Simulation summary

crystal	symmetry	case	method	remark	result
ordered In₀.₁₂₅Al₀.₈₇₅N	#8	Pt interstitial defect (Ptᵢ), alloy with an ordered atomic arrangement	r²SCAN	-	Bader charge of the Pt atom in charge state +4 0.74 e; Bader charge of the Pt atom in charge state +2 -0.14 e; Bader charge of the Pt atom in charge state +1 -0.52 e; Bader charge of the Pt atom in charge state 0 -0.79 e
CF₂ adsorbate on the clean (110) surface of copper	-	not dissociated, surface concentration 0.93E14 cm-2	r2SCAN+rVV10	-	shortest C(adsorbate)-Cu(surface) bond length 1.97 Å; largest Δd(C-F) on adsorption 0.033 Å
gas-phase ligand exchange Cu(P(CH3)3)(acac) + SiH2Cl2 → Cu(P(CH3)3)Cl + SiH2ClOC(CH3)(CHC(CH3)(O))	-	acac: acetylacetonate	PW6B95-D3(BJ)//ωB97X-D3(BJ)	not checked against measurements	enthalpy change of the reaction at 298 K -35.9 kJ/mol
wurtzite AlN	P63mc	Be on Al's site next to Si on Al's site, in its lowest form at each charge	HSE06	not checked against measurements	lowest eigenvalue of the elastic dipole tensor in charge state 0 (positive for lattice expansion) -11.2 eV; intermediate eigenvalue of the elastic dipole tensor in charge state 0 (positive for lattice expansion) -10.2 eV; P_1 in the 0 charge state (elastic dipole principal values ordered P_1 ≥ P_2 ≥ P_3, positive for dilatation of the crystal) -9.4 eV
the reaction Cu(dmap)2* → Cu(CH3N(CH3)CH2C(CH3)O)(dmap)* + H* on Al/Cu-terminated θ-CuAl2(101)	-	dmap: 1-dimethylamino-2-propoxide	rev-vdW-DF2	this method puts whole depositions too far uphill; a bond is so stretched that an adsorbate may be little more than its pieces	energy of reaction with all species adsorbed separately 0.66 eV
free-standing (101) slab of monoclinic (P21/c) ZrO₂ with 8 cation layers	-	double-sided H₂O adsorption, 2 per side per 42 Å² cell	one-shot HSE06 on r2SCAN+rVV10 orbitals and geometries	not checked against measurements	relative energy ΔE taking the bulk m-phase (P21/c) and isolated H₂O at 0 K as zero 96.1 meV per cation
bare (100) face of Ge with tilted dimers in p(2×2) periodicity	-	one impact of a neutral 50 eV Ar atom, incident along the surface normal, on a trajectory passing 0.78 Å from the Ge atom 3.0 Å below the top and 1.28 Å from the Ge atom 4.4 Å below the top, substrate at 0 K, at the moment of maximum force on the projectile	PBEsol on r2SCAN geometries	not checked against measurements; one trajectory, not a mean	E_pot relative to the resting slab plus the isolated projectile 22.77 eV
the gas-phase dissociation Co(acac)(C2H4) → Co(acac) + C2H4	-	acac: acetylacetonato	B2GP-PLYP-D3(BJ)//ωB97X-D3(BJ)	not checked against measurements; spin-contaminated; an electronic state is unsure	energy required to break the bond at T = 0 K 1.77 eV
clean rutile GeO₂(110) slab	-	ordered monolayer of the carboxylic acid C11H5F17O2 (R-COOH → RCOO* + H*, R = 1H,1H,2H,2H-perfluorodecyl, H* on a surface anion), surface density 2.8 molecules per nm², 1 in each cell	rev-vdW-DF2	this kind of calculation missed its lab check; sensitive to the slab's thickness; such changes were mostly too negative	WF shift vs. uncoated substrate (flat-band vacuum-level step) -1.19 eV
cubic GaAs	-	Mg–O defect pair (MgGa–OAs), charge 0, Cs symmetry, local vibrational mode: the 2nd highest of 4	HSE06 at r2SCAN's lattice	-	ω_harm (64-site cell, 1 k-point) 455 cm⁻¹
zinc-blende GaP	F-43m	Cd on Ga's site next to O on P's site, charge -2	r²SCAN	such values missed their lab check, which had only other elements; one k-point can split like atoms by about 0.3 eV	initial-state E_B(defective) − E_B(pristine) for P 2p, averaged over 2 atoms 4.3 Å from the defect center -0.81 eV; initial-state E_B(defective) − E_B(pristine) for P 2p, averaged over 2 atoms 4.4 Å from the defect center -0.47 eV; Ga 2p initial-state CLS (binding-energy scale, perfect-crystal reference) of one atom at a distance of 4.4 Å from the defect centre -0.47 eV; initial-state E_B(defective) − E_B(pristine) for Ga 2p, averaged over 2 atoms 4.5 Å from the defect center -0.73 eV
BN	#216	Fe incorporated on the B sublattice (FeB), charge 0, spin 5/2, about Td symmetry, nucleus: B with 4 N at 1.56 Å, 3.61 Å from the atom with the most spin, mean of 6 alike	HSE06	in a test radical the isotropic part was over 25% off the all-electron value	¹¹B isotropic HFCC -0.03 MHz; ¹¹B anisotropic hyperfine constant b (A∥ = a + 2b) 0.53 MHz
wurtzite GaN	P63mc	F on N's site next to In on Ga's site, charge +1, spin 1/2, about Cs symmetry, nucleus: F with 3 Ga at 2.06 to 2.10 Å, part of the defect, 2.56 Å from the atom with the most spin	r2SCAN on HSE06 geometries	this charge is never the stable one	net unpaired spin inside the atomic Voronoi polyhedron 0.134 electrons
amorphous phase of In-Ga-Zn-O with 4:2:3 cation stoichiometry	-	O atom (bonded to 3 In and 1 Zn; 2.94 Å from the defect) at an O vacancy holding one H (charge -1; as H on metal; the missing O was bonded to 1 In, 1 Ga and 2 Zn; nearest metals Zn at 1.6 Å, Ga at 1.7 Å, Zn at 2.0 Å, In at 2.6 Å and Zn at 3.2 Å)	r²SCAN	not checked against measurements; a learned potential made the glass; it may ionize in a larger cell; metals trap two of the electrons, and in HSE06 such forms are almost never as stable as charge +1; without the cell's charged background, about 0.2 eV higher per unit of positive charge; with the core hole its sign may differ	initial-state O 1s core-level binding energy shift relative to the O average in the defect-free film -0.22 eV; O 1s binding energy shift without final-state effects, relative to the same atom in the absence of the defect -0.13 eV
bare α-Al₂O₃(0001) slab	-	ordered monolayer of the phosphonic acid C6H2F5O3P (R-PO(OH)2 → RPO3H* + H*, R = pentafluorophenyl, H* on a surface anion), surface density 3.41 molecules per nm², 2 in each cell	r2SCAN+rVV10 on rev-vdW-DF2 geometries	this kind of calculation missed its lab check; such changes were mostly too negative; protons moved, so the layer isn't quite the equation's product; includes a rearrangement of the surface	WF shift vs. uncoated substrate (flat-band vacuum-level step) 1.37 eV
amorphous phase of In-Ga-Zn-O with 10:1:1 cation stoichiometry	-	O vacancy (charge +1)	HSE06 on r2SCAN geometries	not checked against measurements; a learned potential made the glass; such forms are almost never the stable ones; most sites may ionize in a larger cell; some sites ionize in HSE06	standard deviation σ of the entire electron paramagnetic resonance spectrum due to indium, gallium and hydrogen hyperfine splittings, mean of 11 sites 261.9 mT; rms width of the whole ESR spectrum from In, Ga and H hyperfine splittings (smallest of 11 sites) 44.7 mT; standard deviation σ of the entire electron paramagnetic resonance spectrum due to indium, gallium and hydrogen hyperfine splittings, largest of 11 sites 495.8 mT; site-to-site variability (1σ) of the overall EPR envelope width, taken as a standard deviation, from In, Ga and H hyperfine structure (11 sites) 157.4 mT
I migration from adsorbed ZrI₄ to adsorbed Al(N(CH₃)₂)2 to give Al(N(CH₃)₂)2I* + ZrI₃* on Al-terminated D023-ZrAl₃(110)	-	-	rev-vdW-DF2	this method puts whole depositions too far uphill	energy of reaction with all species adsorbed separately 0.16 eV
low-density amorphous InGaZnO₄ (5.53 g/cm³)	-	O atom (of a hydroxyl; neighbours Zn at 1.98 Å (which has 4 O), In at 2.15 Å (5 O), In at 2.49 Å (6 O); H at 1.020 Å; 1.02 Å from the defect) at interstitial H (charge +1; as a hydroxyl; nearest metals Zn at 2.3 Å, Ga at 2.5 Å, In at 2.6 Å, Zn at 2.8 Å and In at 2.9 Å), 1 eV smearing, energy calibration from the experimental ZnO peak position	r2SCAN with a full core hole	such values missed their lab check; a learned potential made the glass	O K-edge onset energy (σ = 0.25 Mb) 533.24 eV; O K-edge XAS centroid (528–548 eV) 539.52 eV; oxygen K-edge absorption peak energy (1st of 3 peaks) 534.6 eV; energy of the 2nd of 3 peaks in the O K-edge XANES 536.8 eV; O K-edge XANES peak position (peak 3 of 3) 540.0 eV
c-In₂O₃	-	N–Ti defect pair (NO–TiIn), 0 charge state, on the indium site with 6 oxygen neighbors between 2.13 and 2.23 Å	r²SCAN	-	Bader charge on a single In atom at 3.9 Å from the defect centre 1.93 e; Bader charge on a single O atom at 4.8 Å from the defect centre -1.28 e
stibnite Sb₂S₃	#62	C incorporated on the S sublattice (CS), Wyckoff position 4c, coordinated by 3 Sb at an average distance of 2.72 Å	r2SCAN+rVV10	-	distance between C and its nearest neighbor S in the +6 charge state 1.63 Å; C off-site displacement, q = +6 2.75 Å; distance between C and its nearest neighbor S in the +2 charge state 1.78 Å; C off-site displacement, q = +2 2.89 Å; distance between C and its nearest neighbor Sb in the -2 charge state 2.19 Å; C off-site displacement, q = -2 0.43 Å
aqueous cleavage of the Si-O bond of Si(SiH3)3-OH (a cluster model of silicon) by acid hydrolysis with H3O⁺	-	3 additional explicit water molecules, 1 M etchant, associative mechanism	LC-ωPBE-D3(BJ)/SMD//B3LYP-D4	this method missed its lab check; rough, as its top isn't a saddle; probably too high, as the hydronium must stay beside the bond	Gibbs free energy barrier at 25 °C (largest rise from the reactants or any preceding minimum) 74.2 kJ/mol; lg(k/s⁻¹) per bond from Eyring theory at 25 °C and c(etchant) = 1 mol/L -0.2
first intermediate in the aqueous cleavage of the Si-O bond of SiF3-OHf(OH)3 (a cluster model of a silicate of Hf) by HF with H3O⁺	-	3 further explicit waters, etchant at 1 mol/L, its parts already together, associative path; at this point: adduct	ωB97M-V/SMD//B3LYP-D4	-	bond order (Wiberg) of the Si–O linkage to the departing fragment 0.74; central Si atomic charge (IAO) 2.04 e; IAO charge on the leaving O -0.91 e
O-site Cl dopant in amorphous InGaZnO (In/Ga/Zn = 5/1/6)	-	-	r²SCAN	a learned potential made the glass; not checked against measurements; some of the neutral vacancies are shallow in r2SCAN, and may ionise in a larger cell	standard deviation over sites of the Fermi level, counted upwards from the conduction band minimum, at which the ion takes two electrons and parts into a neutral O vacancy and a distant ion (charge +1) 0.34 eV
w-AlN with 6.25% O on the anion sublattice and 2.08% compensating vacancies on the cation sublattice	-	epitaxial (0001) film, in-plane biaxial strain of -1%, Al₄₇N₄₅O₃ supercell	r2SCAN+rVV10	-	mean bond distance of O to its bonded neighbours 1.812 Å
hydroxylated monoclinic HfO2(-111), with 2.3 terminal OH and 2.3 bridging OH per nm²	-	surface Hf atom (bonded to 6 O, and to N of the adsorbate; 1.5 Å below the adsorbate-free surface's top heavy atom) beside the adsorbed product of the step O-H* + O-Zr(NMe2)3* → (O)2Zr(NMe2)2* + HNMe2 (earlier: Zr(NMe2)4 binds at O-H and loses NMe2 as HNMe2), coverage 0.76 per nm²	HSE06 ΔSCF on r2SCAN+rVV10 geometries	its lab check passed, but had no case like this; the product may have lower forms; less sure for a transition metal in a compound	E_B(Hf 4f7/2) − E_B(substrate Hf 4f7/2) -0.07 eV
SiI3OC(CH3)(CHC(CH3)(O)) adsorbed on Ni/Si-terminated NiSi(010) (axes b < a < c)	-	-	r2SCAN+rVV10//rev-vdW-DF2	the same calculation in rev-vdW-DF2 missed its lab check; a lower, chelated state may have been missed	surface binding energy of the adsorbate, E_b (negative if bound) -3.32 eV; ΔE_f (references: CH₄(g), H₂O(g), SiH₄(g), HI(g), H₂(g)) 0.17 eV
ZrSi₂	#63	Ni interstitial migration, unit cell chosen so that c < a < b	r²SCAN	-	Q_B(Ni, TS) from Bader charge analysis -0.79 e; local magnetic moment on Ni in the transition state 0 μ_B; relaxation volume ΔV_rel at the transition state 11.7 Å3; minimum Ni-Si distance at the transition state 2.18 Å; minimum Ni-Zr distance at the transition state 2.76 Å
a-GaZnO (Ga:Zn = 1:2)	-	O atom (bonded to 2 Ga and 1 Zn at 1.87 to 1.98 Å), quenched structure 4, no defects	LAK on r2SCAN geometries	such values missed their lab check; a learned potential made the glass	C_Q(¹⁷O) 3.49 MHz
NiF₂(110)	-	reaction Ni* + 2 F* + Si(CH3)3(OCH3)(g) → Ni vacancy + NiF(OCH3)(g) + SiF(CH3)3(g) at a top Ni atom (originally bonded to 5 F), 1.20 nm² surface cell	rev-vdW-DF2//r2SCAN+rVV10	r2SCAN+rVV10 missed its lab check on which materials etch	net reaction energy per atom removed 3.41 eV
bare Au(111) surface	-	ordered monolayer of the amine C4H11N (R-NH2 → RNH2*, R = butyl), surface density 3.92 molecules per nm², 2 in each cell	optB88-vdW on rev-vdW-DF2 geometries	not checked against measurements; noisy by about 0.05 eV; without the herringbone reconstruction	surface work function prior to functionalisation 5.51 eV
GeS₂ with an amorphous structure	-	reaction Ge-S + HBr → Ge-Br + H-S of one molecule with one Ge-S bond, attack at the Ge of one GeS4 unit, 2.27 Å bond taken as typical, leaving S shared by 2 Ge with a bridging angle of 82°	PBE0-D3(BJ) on r2SCAN+rVV10 geometries	not checked against measurements; a learned potential made the glass	initial-state energy (molecule next to the bond) referenced to the free gas and the bare glass -0.42 eV
amorphous phase of In-Ga-Zn-O with 3:1:2 cation stoichiometry	-	Zn atom (bonded to 4 O; 2.89 Å from the defect) at an O vacancy with one H 2.8 Å away (charge -1; as H on metal; the missing O was bonded to 1 In, 1 Ga and 2 Zn; the metals nearest to the vacant site are Ga at 1.5 Å, In at 1.8 Å, Zn at 2.7 Å, Zn at 2.9 Å and Zn at 3.0 Å)	r²SCAN	such values missed their lab check; a learned potential made the glass; it may ionize in a larger cell; metals trap two of the electrons, and in HSE06 such forms are almost never as stable as charge +1; the sign means little, as η is near 1	C_Q(⁶⁷Zn) -13.1 MHz; quadrupole asymmetry parameter η 0.90